DFT results

[Stillinger-Weber (force field)] MoSeTe, nanosheet: average two-dimensional elastic modulus E2D = 89.48 N/m
[PBE] GeSi₇ (P4̄3m), uniaxial [111] strain of +2%: elastic strain energy = 4.265 meV per atom, uniaxial stress (+ tensile, − compressive) = 3.318 GPa
[r²SCAN] TiNb₃C₂N₂ (P3m1), (0001) in-plane biaxial strain of +0.5%: density of states N(E) averaged over approximately EF ± 0.4 eV = 0.476 states/eV per atom, elastic strain energy = 1.051 meV per atom, mean in-plane normal stress in the tension-positive convention = 3.254 GPa
[PBEsol] RuRhAl2 (Fm-3m): bulk modulus K = 219 GPa
[PBEsol] FeCoPdCu (Pmmm), (001) in-plane biaxial strain of +1.5%: d_max from Pd to its first coordination shell = 2.632 Å, (001) out-of-plane strain = -1.614 %
[LDA] Bi₂RuAlO₆ (P4/mmm), at the lattice parameters of Bi₂RuFeO₆: calculated band gap Eg = 0.00 eV
[PBE+U] Ba₂ScFeO₅ (Imma): maximum local spin moment = 4.090 Bohr magnetons
[PBEsol] SnSi4C5 (Imm2), +1% biaxial strain in the (001) plane (remark: doubtful): average electron effective mass = 0.33 m_0